Formula & Space group & Case & Method & Remark & Result \\
\hline
cubic Y2O3 & Ia-3 & Ca on Y's site next to Ge on Y's site, charge +1, spin 1/2, on the Y site with 6 O at a mean 2.28 Å and the Y site with 6 O at a mean 2.28 Å, about C1 symmetry, nucleus: Ge with 4 O at 1.79 to 1.82 Å, part of the defect, 2.93 Å from the atom with the most spin & PBEsol on HSE06 geometries & - & C_Q(⁷³Ge) 19.1 MHz; Voronoi spin population of the atom -0.003 electrons \\
rutile GeO₂ & P4₂/mnm & mercury incorporated on the germanium sublattice, charge 0, spin 1, about D2h symmetry, nucleus: Ge with 6 O at 1.87 to 1.89 Å, 3.47 Å from the atom with the most spin, mean of 4 alike & DFT-HSE06 & - & C_Q(⁷³Ge) 13.9 MHz; electric field gradient asymmetry parameter 0.06; Voronoi spin population of the atom -0.001 electrons; s-orbital spin population in the atom's PAW sphere -0.001 electrons; p-orbital spin population in the atom's PAW sphere -0.001 electrons; integrated d spin density inside the atomic PAW sphere 0.001 electrons \\
bixbyite In₂O₃ & Ia3̄ & germanium incorporated on the indium sublattice paired with magnesium incorporated on the indium sublattice, charge +1, spin 1/2, on the In site with 6 O at a mean 2.18 Å and the In site with 6 O at a mean 2.19 Å, about C1 symmetry, nucleus: Ge with 6 O at 1.91 to 1.98 Å, part of the defect, 5.12 Å from the atom with the most spin & DFT-HSE06 & a lower, rearranged state exists & C_Q(⁷³Ge) -11.9 MHz; electric field gradient asymmetry parameter 0.46; Voronoi spin population of the atom 0.000 electrons \\
wurtzite AlN & - & germanium incorporated on the aluminum sublattice paired with zinc incorporated on the aluminum sublattice, charge -1, spin 1/2, about C1 symmetry, nucleus: Ge with 4 N at 1.90 to 2.00 Å, part of the defect and with the most spin & PBEsol on HSE06 geometries & this charge is never the stable one & C_Q(⁷³Ge) 30.8 MHz; Voronoi spin population of the atom 0.232 electrons \\
baddeleyite (ZrO₂) & - & germanium incorporated on the zirconium sublattice paired with an oxygen vacancy, charge +1, spin 1/2, on the O site with 3 Zr at a mean 2.09 Å, about C1 symmetry, nucleus: Ge with 4 O at 1.82 to 2.09 Å, part of the defect and with the most spin & DD-PBE0 on HSE06 geometries & this charge is never the stable one & C_Q(⁷³Ge) 25.4 MHz; Voronoi spin population of the atom 0.466 electrons \\
β-Si₃N₄ & - & boron incorporated on the silicon sublattice paired with germanium incorporated on the silicon sublattice, charge 0, spin 1/2, about Cs symmetry, nucleus: Ge with 4 N at 1.81 to 1.89 Å, part of the defect, 1.89 Å from the atom with the most spin & DFT-HSE06 & - & C_Q(⁷³Ge) 17.0 MHz; electric field gradient asymmetry parameter 0.29; Voronoi spin population of the atom -0.005 electrons; s-orbital spin population in the atom's PAW sphere -0.005 electrons; p-orbital spin population in the atom's PAW sphere -0.011 electrons; integrated d spin density inside the atomic PAW sphere 0.005 electrons \\